Relaxed structures from a DFT study of these cases:
- an O vacancy with added 2 H near the interface of amorphous HfO2 on amorphous InGaZnO4
- an O vacancy near the interface of amorphous HfO2 on amorphous InGaZnO4

They can include metastable forms and reference structures, such as a clean host or a free molecule. Learned potentials proposed many of the starting structures, and made any amorphous part.

A periodic cell (Ga20H2Hf40In20O159Zn20, charge +2), relaxed in HSE06:
261
Lattice="11 0 0 0 11 0 0 0 26.3517" pbc="T T T"
O 7.824 1.043 0.054
O 5.995 8.379 0.126
In 1.722 9.286 0.171
O 5.162 0.042 0.438
O 4.314 5.656 0.671
In 9.459 2.26 0.82
Ga 1.209 4.35 0.828
O 9.925 5.82 0.833
O 3.366 8.177 0.752
Zn 5.273 1.99 0.984
H 5.224 5.506 0.97
O 0.201 7.967 1.027
O 7.637 9.766 1.5
O 7.02 5.457 1.72
Zn 6.987 7.653 1.664
In 4.787 9.54 1.779
In 9.697 9.562 1.845
O 0.745 10.274 1.799
In 1.92 0.991 1.87
Ga 0.481 6.408 1.974
Zn 7.287 0.581 2.053
O 1.129 2.956 2.179
O 3.746 1.963 2.255
O 6.646 2.415 2.345
Ga 8.829 5.574 2.353
In 3.609 6.615 2.45
O 8.72 7.555 2.47
O 9.278 0.891 2.615
O 9.229 3.687 2.613
O 5.34 7.764 2.838
O 3.137 10.278 2.867
Zn 6.134 4.15 2.998
O 1.75 7.57 3.124
Zn 2.997 3.388 3.248
O 5.861 10.777 3.369
O 4.386 4.821 3.469
O 10.475 5.93 3.533
Ga 1.438 9.664 3.583
Zn 4.214 0.728 3.767
Zn 8.139 2.462 3.802
In 0.073 3.903 3.795
O 10.415 9.36 3.906
H 1.739 7.189 4.012
O 1.225 0.623 4.082
O 7.727 6.005 4.506
In 9.208 7.64 4.54
In 10.186 0.456 4.589
O 1.95 4.231 4.619
In 5.869 7.305 4.796
Ga 6.87 10.415 4.836
O 3.634 6.922 4.856
O 6.721 3.347 4.964
O 7.383 8.71 5.035
O 8.165 0.742 5.209
O 10.238 2.665 5.195
O 3.692 1.731 5.333
O 1.977 9.348 5.38
In 3.632 4.951 5.594
Ga 7.268 4.85 5.867
Zn 5.398 2.18 6.038
In 1.989 0.625 6.095
O 5.651 5.719 6.242
Ga 3.038 8.075 6.162
O 5.938 0.135 6.264
O 9.976 7.494 6.462
O 10.96 10.773 6.478
O 4.811 8.485 6.649
Zn 0.41 8.805 6.797
Ga 10.652 3.066 6.955
Ga 7.743 1.02 7.083
O 0.077 4.775 7.445
O 8.32 4.911 7.376
O 1.883 7.417 7.39
Ga 4.896 10.165 7.434
O 1.019 1.935 7.59
O 6.476 2.292 7.649
O 3.329 4.533 7.57
Ga 9.761 6.096 7.601
O 3.114 10.615 7.622
O 9.202 2.188 7.761
Zn 5.567 6.984 7.757
O 8.446 10.605 8.025
Zn 1.751 5.605 8.129
In 10.382 0.384 8.429
O 7.2 7.308 8.692
O 0.589 9.519 8.807
In 7.794 3.478 8.925
O 5.758 10.441 8.984
Zn 2.031 2.265 9.168
Ga 2.372 9.983 9.24
Ga 4.215 4.542 9.285
O 4.513 6.449 9.258
O 10.243 6.67 9.334
In 7.555 9.226 9.262
Zn 5.499 1.395 9.453
O 3.943 2.688 9.536
O 6.109 4.5 9.997
O 3.639 8.91 9.999
O 2.409 5.393 10.11
Ga 10.89 8.333 10.068
O 2.15 0.467 10.235
O 7.177 1.963 10.261
O 10.096 0.905 10.381
Ga 3.156 7.142 10.548
O 8.984 3.974 10.614
In 6.331 6.624 10.56
O 9.269 9.034 10.583
Ga 9.615 5.694 10.794
O 1.372 2.747 10.95
O 1.391 7.906 11.056
O 6.47 8.798 11.063
Ga 4.894 9.833 11.13
O 5.023 0.657 11.283
In 8.335 0.699 11.37
Zn 0.654 0.616 11.547
In 3.385 1.847 11.57
Ga 1.705 4.402 11.644
O 8.172 6.456 11.613
Zn 6.799 3.385 11.693
O 10.994 5.199 11.899
O 4.544 6.737 11.862
O 3.498 3.921 12.139
In 9.858 3.255 12.485
In 8.594 8.464 12.536
O 0.291 9.952 12.554
O 4.228 9.407 12.803
O 7.933 2.186 12.885
Ga 4.466 5.231 12.884
Ga 1.049 8.325 12.952
O 8.091 10.521 13.002
O 10.774 1.571 13.179
O 6.193 4.548 13.152
O 2.629 1.017 13.306
O 10.387 7.484 13.339
O 2.007 6.701 13.441
Zn 5.538 8.288 13.526
O 1.166 3.92 13.59
Zn 7.758 5.823 13.733
O 7.243 7.662 13.834
Zn 10.282 10.732 13.944
O 9.386 4.623 13.995
Hf 0.227 5.733 14.125
Zn 3.251 10.328 14.148
Hf 1.426 2.12 14.461
Hf 7.428 0.975 14.626
O 4.26 5.519 14.71
O 1.84 8.851 14.743
O 5.663 2.261 15.071
Hf 2.99 7.138 15.26
O 4.719 8.208 15.342
Hf 5.676 4.241 15.389
O 8.969 10.893 15.382
O 0.663 0.312 15.513
O 8.444 2.362 15.719
O 7.346 5.209 15.689
O 6.096 10.829 15.719
O 2.877 2.612 15.837
O 1.651 5.669 15.822
O 0.104 2.786 15.938
O 10.21 6.011 15.915
O 3.343 10.74 16.054
Hf 9.189 4.273 16.196
Hf 4.526 1.256 16.511
Hf 10.003 1.153 16.576
Hf 1.308 9.727 16.704
Hf 5.854 9.036 16.78
O 7.521 8.021 16.954
O 2.408 7.849 17.137
O 10.813 8.249 17.146
O 5.395 4.283 17.327
Hf 0.607 6.399 17.44
Hf 1.766 3.338 17.471
O 10.885 4.331 17.658
O 10.474 10.595 17.823
O 5.101 7.406 17.918
O 5.857 1.46 18.035
O 8.318 4.613 17.971
Hf 6.764 6.11 18.138
Hf 9.052 8.739 18.147
O 3.477 2.261 18.244
O 9.339 1.968 18.313
O 2.254 10.238 18.35
O 5.097 9.914 18.515
O 2.103 5.132 18.555
O 7.959 10.381 18.564
O 1.038 1.968 18.657
Hf 3.545 8.484 18.99
Hf 5.232 3.205 19.118
O 8.133 7.173 19.219
Hf 9.828 3.766 19.305
O 10.596 6.112 19.34
Hf 9.668 0.403 19.646
Hf 2.549 0.828 19.649
Hf 6.313 0.234 19.726
O 5.841 5.283 19.691
O 1.676 7.747 19.694
O 9.992 8.935 19.987
O 6.833 2.503 20.175
O 4.551 1.245 20.36
Hf 1.378 5.743 20.37
O 0.517 0.161 20.622
O 8.643 4.767 20.555
O 2.984 9.896 20.609
O 4.144 3.811 20.733
O 4.269 7.582 20.66
O 9.7 2.183 20.774
O 0.422 4.015 20.752
O 8.095 0.159 20.918
Hf 9.265 6.675 20.917
Hf 0.816 9.102 21.024
O 2.269 1.973 21.366
O 5.979 9.9 21.432
Hf 4.662 5.679 21.514
Hf 7.532 3.541 21.74
O 0.17 7.019 21.768
Hf 0.389 2.211 21.867
O 7.913 7.812 21.891
O 2.549 5.909 21.993
Hf 4.131 2.278 22.245
Hf 4.176 9.201 22.212
O 6.476 5.2 22.286
Hf 7.887 9.785 22.393
O 2.093 8.65 22.601
O 10.039 9.582 22.591
O 4.01 0.184 22.827
O 6.154 2.41 22.865
O 8.929 5.609 22.893
O 4.142 4.242 23.13
O 5.058 7.369 23.133
O 8.686 2.913 23.284
Hf 1.546 6.937 23.442
O 0.625 0.84 23.483
Hf 7.177 6.732 23.513
O 0.39 3.388 23.562
O 8.472 0.126 24.012
O 7.191 8.771 24.11
O 3.278 2.122 24.253
Hf 9.751 4.413 24.338
Hf 10.385 10.466 24.357
O 6.085 0.303 24.542
Hf 7.281 1.98 24.567
O 0.047 6.078 24.576
O 3.897 9.253 24.557
Hf 4.099 0.249 24.84
O 2.954 6.278 24.783
O 0.587 8.698 24.85
Hf 1.211 2.113 25.038
Hf 4.104 4.253 25.05
O 5.784 5.768 24.989
O 8.345 6.408 25.214
Hf 4.527 7.449 25.293
O 5.602 2.992 25.685
O 8.346 3.555 25.663
Hf 10.043 7.34 25.784
Hf 7.225 10.035 25.764
O 10.734 0.945 25.913
O 9.27 9.304 25.885
O 2.35 0.38 26.107
O 10.911 3.498 26.089
O 2.457 3.585 26.073
Zn 7.174 4.999 26.183

A periodic cell (Ga20H2Hf40In20O159Zn20, charge +3, net moment 1 μB), relaxed in HSE06:
261
Lattice="11 0 0 0 11 0 0 0 26.3517" pbc="T T T"
O 7.823 0.946 0.032
O 6.023 8.351 0.133
In 1.744 9.378 0.198
O 5.186 0.018 0.46
O 4.401 5.56 0.545
Ga 1.044 4.323 0.679
O 3.349 8.181 0.691
In 9.383 2.209 0.756
H 5.288 5.449 0.928
O 0.143 5.866 0.935
Zn 5.293 1.966 0.953
O 10.997 8.288 1.134
O 7.734 9.663 1.519
Zn 7.082 7.646 1.652
O 6.918 5.359 1.765
In 4.765 9.487 1.763
In 9.775 9.921 1.753
O 0.845 10.438 1.839
In 1.992 1.125 1.879
Zn 7.224 0.503 2.01
O 1.162 3.159 2.162
O 3.798 2.073 2.272
O 6.716 2.38 2.304
In 3.521 6.514 2.253
O 8.895 7.199 2.335
Ga 0.066 6.973 2.427
O 9.292 0.951 2.551
O 9.257 3.765 2.682
Ga 8.493 5.441 2.804
O 5.301 7.685 2.764
O 3.199 10.358 2.867
Zn 5.986 3.985 3.022
Zn 2.975 3.545 3.192
O 1.636 7.823 3.175
O 5.882 10.761 3.348
O 4.406 4.854 3.582
Ga 1.526 9.781 3.606
Zn 4.263 0.775 3.768
Zn 8.157 2.437 3.822
O 10.265 9.41 3.849
In 0.091 3.985 3.869
O 10.519 6.017 3.894
H 1.988 7.414 3.994
O 1.222 0.694 4.101
O 7.766 5.96 4.497
In 10.198 0.473 4.638
In 9.154 7.719 4.623
O 1.947 4.071 4.733
In 5.647 7.338 4.763
Ga 6.87 10.399 4.83
O 3.445 6.961 4.905
O 7.278 8.648 4.93
O 6.718 3.334 4.96
O 8.166 0.727 5.185
O 10.192 2.683 5.19
O 3.722 1.681 5.365
O 1.986 9.455 5.417
In 3.553 4.982 5.635
Ga 7.211 4.846 5.879
In 1.998 0.662 6.133
Zn 5.383 2.182 6.073
O 5.625 5.778 6.198
Ga 2.958 8.134 6.243
O 5.97 0.11 6.274
O 10.949 10.799 6.505
O 9.865 7.594 6.557
O 4.768 8.495 6.645
Zn 0.347 8.849 6.881
Ga 10.627 3.097 6.956
Ga 7.731 1.017 7.086
O 0.026 4.817 7.44
O 8.269 4.933 7.375
Ga 4.889 10.176 7.446
O 1.801 7.481 7.464
O 0.998 1.972 7.599
O 6.471 2.3 7.646
O 3.286 4.592 7.61
Ga 9.701 6.133 7.631
O 3.114 10.631 7.657
O 9.181 2.206 7.756
Zn 5.56 7.003 7.762
O 8.451 10.61 8.018
Zn 1.692 5.643 8.18
In 10.367 0.428 8.459
O 7.201 7.316 8.683
In 7.777 3.491 8.934
O 0.564 9.572 8.851
O 5.764 10.454 8.986
Zn 2.009 2.298 9.183
Ga 4.188 4.567 9.316
O 4.511 6.474 9.268
In 7.555 9.234 9.264
Ga 2.36 10.004 9.272
O 10.236 6.688 9.356
Zn 5.48 1.409 9.463
O 3.927 2.704 9.531
O 6.093 4.512 10.008
O 3.635 8.927 10.005
O 2.402 5.418 10.135
Ga 10.876 8.359 10.095
O 2.132 0.496 10.251
O 7.162 1.972 10.258
O 10.075 0.948 10.406
O 8.97 3.99 10.613
In 6.328 6.635 10.562
Ga 3.154 7.166 10.569
O 9.251 9.058 10.596
Ga 9.605 5.707 10.81
O 1.355 2.773 10.959
O 1.387 7.926 11.063
O 6.463 8.804 11.061
Ga 4.893 9.846 11.134
O 5.013 0.669 11.285
In 8.307 0.701 11.375
Zn 0.638 0.622 11.561
In 3.373 1.857 11.573
O 8.161 6.471 11.62
Zn 6.793 3.395 11.698
Ga 1.7 4.42 11.668
O 10.978 5.202 11.911
O 4.546 6.748 11.877
O 3.502 3.928 12.132
In 9.848 3.253 12.476
In 8.579 8.473 12.547
O 0.265 9.947 12.546
O 4.22 9.41 12.796
O 7.922 2.192 12.883
Ga 4.47 5.232 12.885
Ga 1.037 8.326 12.957
O 8.057 10.526 13.004
O 10.759 1.571 13.187
O 6.197 4.556 13.165
O 2.611 1.01 13.297
O 10.374 7.486 13.345
O 1.996 6.691 13.427
Zn 5.524 8.274 13.506
O 1.163 3.921 13.591
Zn 7.759 5.833 13.755
O 7.232 7.666 13.846
Zn 10.274 10.725 13.946
O 9.372 4.615 14
Hf 0.21 5.732 14.125
Zn 3.242 10.325 14.136
Hf 1.413 2.118 14.451
Hf 7.417 0.966 14.617
O 4.251 5.502 14.711
O 1.834 8.843 14.73
O 5.654 2.251 15.054
Hf 2.985 7.123 15.243
O 4.711 8.194 15.325
Hf 5.676 4.229 15.377
O 8.956 10.877 15.378
O 0.653 0.297 15.509
O 8.435 2.351 15.715
O 7.336 5.215 15.724
O 6.081 10.819 15.706
O 2.868 2.595 15.828
O 1.64 5.663 15.806
O 0.093 2.769 15.931
O 10.198 6.003 15.919
O 3.329 10.724 16.045
Hf 9.191 4.255 16.197
Hf 4.517 1.241 16.489
Hf 9.994 1.136 16.564
Hf 1.315 9.714 16.688
Hf 5.852 9.02 16.753
O 7.526 8.024 16.927
O 2.413 7.833 17.122
O 10.821 8.24 17.132
O 5.381 4.263 17.314
Hf 0.613 6.387 17.427
Hf 1.761 3.314 17.461
O 10.891 4.314 17.642
O 10.466 10.579 17.829
O 5.108 7.387 17.899
O 5.85 1.438 18.012
O 8.325 4.59 17.983
Hf 6.771 6.088 18.096
Hf 9.056 8.728 18.118
O 3.473 2.238 18.233
O 9.347 1.973 18.301
O 2.256 10.211 18.344
O 2.118 5.104 18.531
O 5.102 9.893 18.502
O 7.969 10.374 18.56
O 1.038 1.942 18.655
Hf 3.554 8.46 18.968
Hf 5.228 3.185 19.089
O 8.145 7.146 19.171
Hf 9.835 3.782 19.299
O 10.614 6.064 19.327
Hf 9.657 0.418 19.622
Hf 2.549 0.805 19.629
Hf 6.31 0.219 19.697
O 5.868 5.256 19.674
O 1.691 7.714 19.676
O 9.998 8.815 19.983
O 6.837 2.462 20.131
O 4.55 1.224 20.344
Hf 1.404 5.707 20.346
O 0.487 0.132 20.614
O 8.68 4.776 20.595
O 4.287 7.57 20.644
O 2.974 9.872 20.605
O 4.162 3.794 20.719
O 0.452 3.978 20.733
O 9.671 2.191 20.77
O 8.102 0.126 20.908
Hf 9.29 6.718 20.872
Hf 0.825 9.064 21.006
O 2.27 1.941 21.353
O 5.975 9.887 21.424
Hf 4.715 5.67 21.489
Hf 7.535 3.497 21.681
O 0.209 6.975 21.75
Hf 0.385 2.188 21.834
O 7.876 7.78 21.851
O 2.594 5.866 21.961
Hf 4.128 2.267 22.214
Hf 4.176 9.183 22.191
O 6.527 5.175 22.276
Hf 7.863 9.744 22.354
O 2.1 8.621 22.6
O 10.046 9.496 22.567
O 4.008 0.179 22.816
O 6.163 2.351 22.83
O 8.977 5.676 22.933
O 4.199 4.226 23.115
O 5.074 7.338 23.106
O 8.669 2.927 23.262
Hf 1.6 6.875 23.398
O 0.62 0.794 23.459
O 0.382 3.346 23.536
Hf 7.26 6.674 23.525
O 8.484 0.107 23.951
O 7.207 8.693 24.101
O 3.263 2.124 24.239
Hf 9.742 4.4 24.303
Hf 10.365 10.397 24.306
O 6.111 0.224 24.52
Hf 7.271 1.932 24.515
O 3.946 9.247 24.532
O 0.133 6.01 24.557
O 3.025 6.242 24.748
Hf 4.133 0.242 24.813
O 0.65 8.641 24.897
Hf 1.193 2.039 24.988
Hf 4.091 4.211 25.027
O 5.927 5.779 24.955
Hf 4.591 7.425 25.214
O 8.585 6.267 25.387
O 5.578 2.913 25.634
O 8.306 3.495 25.653
Hf 7.256 9.948 25.733
Hf 10.251 7.315 25.831
O 9.269 9.23 25.756
O 10.745 0.827 25.919
O 10.799 3.386 26.029
O 2.368 3.635 26.001
O 2.393 0.424 26.103
Zn 7.212 4.975 26.23
